Simulation summary

reaction RhCl(CO)2* + Al* → Rh(CO)2* + AlCl* on Al/Rh-terminated RhAl(110) precovered with 15.8 Al per nm², slab area 1.01 × 10⁻¹⁴ cm² per cell
functional: rev-vdW-DF2
remark: this method missed its lab check on clean surfaces' barriers; the surface itself rearranges; a bond is so stretched that an adsorbate may be little more than its pieces; an adsorbed state may be short-lived; it may split as it lands; no saddle, as the path falls straight to the products; the top lies below the separated reactants or products
maximum energy along the proposed reaction path, relative to the separately adsorbed reactants: -0.39 eV

reaction H2* + Br* → HBr* + H* on Si-terminated HfSi(210) (axes b < c < a)
functional: RPBE//rev-vdW-DF2
remark: probably too high; no saddle, and the path may rise further
maximum energy along the proposed reaction path, relative to the separately adsorbed reactants: 2.06 eV

reaction Ni(CH2CHCH2)(Cp)* + H* → Ni(Cp)* + CH3CHCH2* on Al-terminated NiAl(100)
functional: rev-vdW-DF2
remark: this method missed its lab check; no saddle was found on the path
maximum energy along the proposed reaction path, relative to the separately adsorbed reactants: 0.85 eV

reaction Ti(CH3CH(CH3)O)2* + H* → Ti(CH3CH(CH3)O)* + CH3CH(CH3)OH* on Si/Ti-terminated C54-TiSi2(131) (axes a < b < c)
functional: optB88-vdW//rev-vdW-DF2
remark: the same calculation in rev-vdW-DF2 missed its lab check; no saddle was found on the path
maximum energy along the proposed reaction path, relative to the separately adsorbed reactants: 2.20 eV